Calculated properties

r2SCAN+rVV10 predicts that celestine (strontium sulfate) has a formation energy of -2.49 eV per atom. Experiment gives it a formation enthalpy of -1453.1 kJ/mol, or -2.5101 eV/atom (298 K). revTPSS predicts that CaSiTeO6 (P312) has a formation energy of -2.19 eV per atom. r2SCAN meta-GGA predicts that B3 magnesium sulfide has a formation energy of -1.65 eV per atom. When MgS (Fm-3m) is measured, the formation enthalpy is -347 kJ/mol (298 K). HSEsol predicts that BeAg2SiTe4 (I-4, #82) has a formation energy of -0.24 eV per atom. r2SCAN meta-GGA gives MnYSi (Pnma, #62) a formation energy of -0.66 eV per atom. r2SCAN meta-GGA gives In2ZnAg6 (Cmcm, #63) a formation energy of -0.03 eV per atom. revTPSS gives InTc (I4/mmm, #139) a formation energy of -0.02 eV per atom. r2SCAN+rVV10 predicts that Sc5As2Se4 (C2/m) has a formation energy of -1.82 eV per atom. r2SCAN meta-GGA predicts that Hf2GeN (P63/mmc, #194) has a formation energy of -1.19 eV per atom. r2SCAN+rVV10 predicts that B2 CdCa has a formation energy of -0.37 eV per atom. r2SCAN+U predicts that PtRaS2 (Cmcm, #63) has a formation energy of -1.37 eV per atom. r2SCAN meta-GGA gives Zn2MgBa (Pnma, #62) a formation energy of -0.16 eV per atom. r2SCAN+U predicts that MoInO4 (Cmmm, #65) has a formation energy of -1.96 eV per atom. r2SCANh gives NbSr3O6 (P21/c, #14) a formation energy of -2.89 eV per atom. r2SCAN+rVV10 predicts that Sn2Mg2AsP3 (C2, #5) has a formation energy of -0.40 eV per atom. r2SCAN+U gives Ni34Re3O40 (I4/mmm) a formation energy of -1.22 eV per atom.